Calculated properties

Experimentally, TiS2 (C6 (CdI2 type), P-3m1) has an electron mass of 1.5 m_e (9e+20 carriers per cm³, 298 K, n-type, slightly Ti-rich). With GGA-PBEsol, we obtain for titanium disulphide (TiS$_{2}$) in I$\bar{4}$2d (at a pressure of 1.5 GPa) an average electron effective mass of 1.26 m0. Calculations on TiSiN$_{2}$O in Cc (at a pressure of 8 GPa) with vdW-DF-C09 (remark: doubtful) yield a hole eff. mass (directional harmonic avg.) of 1.799 m0. Calculations on In$_{2}$GaP$_{3}$ (indium gallium phosphide) in Imm2 ([010], [100] shear strain component = +2.25%) with PET-MAD-S 1.6 (machine-learned potential) yield an energy relative to the unstrained structure of 0.923 meV/atom and a shear stress of 0.538 GPa. With r²SCAN, we obtain for Pd4GeSi3 in P21 a calculated electronic band gap of 0.00 eV. Calculations on SrLi$_{4}$Se$_{2}$I$_{2}$ in P4/mmm ([001], [100] shear strain component = +3%) with GW (G₀W₀@PBE) yield a calculated electronic band gap of 3.85 eV. With vdW-DF-cx, we obtain for HfTaC$_{2}$ (hafnium tantalum carbide) in R$\bar{3}$m (remark: without LO-TO splitting) an ω$_{max}$(Γ) of 713 1/cm. With RPBE, we obtain for Ru2Ni in Fm-3m (on the lattice of Fe2Ni) a magnetic moment of 0.00 μB/atom. With PBE+D3(BJ), we obtain for Mg3ZnO4 in R-3m (-1% uniaxial strain along [11-20]) a volume per atom of 9.4 Å³/atom. Calculations on sodium tetrachloroindate (NaInCl$_{4}$) in P3m1 (lattice parameters set to NaInBr$_{4}$ values) with PBE+D3(BJ) yield an average nearest-neighbor distance ⟨d$_{NN}$⟩ of 2.804 Å and an average distance from the Cl site to its first coordination shell of 2.902 Å. Calculations on LiCrF$_{4}$ (lithium chromium fluoride) in I4$_{1}$/amd with PBE+U (remark: doubtful) yield a hole eff. mass (directional harmonic avg.) of 1.763 m0. With MACE-MPA-0 (machine-learned potential), we obtain for W$_{8}$CoNiSi$_{2}$ (tungsten cobalt nickel silicide) in P422 (-3% (001) biaxial strain) a volume per atom of 13.8 Å³/atom. With AM05, we obtain for SrNi2Ge2 in I4/mmm (at 3 GPa) a density of states within about 0.2 eV of the Fermi energy of 0.652 states/eV per atom. Calculations on MgZnSiGeO6 in R3 with RPBE (remark: doubtful) yield a hole eff. mass (directional harmonic avg.) of 3.123 m0. With GGA-PBEsol, we obtain for Hf$_{5}$Ga$_{3}$ intermetallic in P6$_{3}$/mcm (-2.4% (0001) biaxial strain) a density of states within about 0.4 eV of the Fermi energy of 0.659 states/eV per atom, an energy relative to the unstrained structure of 21.31 meV/atom and an avg. in-plane stress (+ = tension) of -7.857 GPa. With GGA-PBEsol, we obtain for MoCo$_{2}$ intermetallic in Fd$\bar{3}$m a density of states within about 0.2 eV of the Fermi energy of 1.683 states/eV per atom, a near-E$_{F}$ spin polarization of -18.81 % and a largest local spin magnetic moment μ$_{spin}$ of 0.555 Bohr magnetons. With GGA-PBEsol, we obtain for alpha-GeTe in R3m (+1.6% biaxial strain in the (0001) plane) an energy relative to the unstrained structure of 3.947 meV/atom and an avg. in-plane stress (+ = tension) of 1.539 GPa. Calculations on RbBiO$_{2}$ (rubidium bismuth oxide) in R$\bar{3}$m with GGA-PBEsol yield an incompressibility of 74 GPa. With GGA-PBE, we obtain for HfMoP$_{2}$ (hafnium molybdenum phosphide) in Imm2 (uniaxial [001] strain of -0.8%) a density of states within about 0.2 eV of the Fermi energy of 0.192 states/eV per atom, a mean Fermi velocity ⟨v$_{F}$⟩ of 2.974 10⁵ m/s, an energy relative to the unstrained structure of 0.636 meV/atom and a uniaxial stress (+ tensile, − compressive) of -1.539 GPa. Calculations on HfWO$_{5}$ (hafnium tungsten oxide) in Pm (+3% (100) biaxial strain) with GGA-PBE yield a longest W–X distance (X = first-shell neighbor) of 2.042 Å and a relative change in the (100) interplanar spacing of -2.007 %. Calculations on Na2MnF4 in I4/mmm with GGA-PBEsol yield an E$_{form}$ of -2.46 eV per atom. With PET-OMat-S (machine-learned potential), we obtain for Ag3Zn in Pm-3m a softest optical mode frequency at q = 0 (negative if unstable) of 93.70 1/cm. With PET-OMat-S (machine-learned potential), we obtain for ordered Mg$_{0.25}$Cd$_{0.25}$Zn$_{0.5}$O in Amm2 (uniaxial [010] strain of +1.6%) a volume per atom of 14.1 Å³/atom. As measured, unstrained SiC (phase not stated) has an electron mass of 0.6 m_e. Calculations on 8H-SiC in P63mc (+0.8% biaxial strain in the (10-10) plane) with GFN1-xTB (tight binding) (remark: doubtful) yield an average electron effective mass of 0.53 m0. With LDA, we obtain for ordered TlMg$_{0.5}$Zn$_{0.5}$H$_{3}$ in Fm$\bar{3}$m (+2.4% (110) biaxial strain) a calculated minimum direct energy gap of 0.547 eV. With GGA-PBE, we obtain for KNaPbN$_{2}$ (potassium sodium lead nitride) in P$\bar{4}$m2 (remark: doubtful) a density of states within about 0.2 eV of the Fermi energy of 0.143 states/eV per atom. With GGA-PBE, we obtain for a nanosheet of chromic bromide (CrBr$_{3}$) a lattice parameter a of 6.436 Å, an average nearest-neighbor distance ⟨d$_{NN}$⟩ of 2.520 Å, a thickness between the outermost atoms of 2.879 Å, a shortest Cr nearest-neighbour distance of 2.520 Å and a longest Cr–X distance (X = first-shell neighbor) of 2.520 Å. With EAM (force field), we obtain for L10 AgAu in P4/mmm (+0.5% (100) biaxial strain) (remark: without LO-TO splitting) an ω$_{max}$(Γ) of 154 1/cm. With GFN1-xTB (tight binding), we obtain for HfTi6C7 in R-3m an incompressibility of 250 GPa. With GGA-PBEsol, we obtain for ordered Ge$_{0.875}$Si$_{0.125}$ in P3m1 an E$_{form}$ of 0.01 eV per atom. With GFN1-xTB (tight binding), we obtain for ordered In$_{0.25}$Ga$_{0.75}$N in P3m1 an incompressibility of 93 GPa. With GGA-PBEsol, we obtain for ordered Si$_{0.5}$Ge$_{0.5}$ in R$\bar{3}$m (uniaxial [11$\bar{2}$0] strain of +3%) a softest optical mode frequency at q = 0 (negative if unstable) of 78.00 1/cm. Calculations on Sr$_{3}$HfTiO$_{7}$ (strontium hafnium titanium oxide) in I4mm (+2.4% (001) biaxial strain) with GGA-PBEsol yield a volume per atom of 14.2 Å³/atom.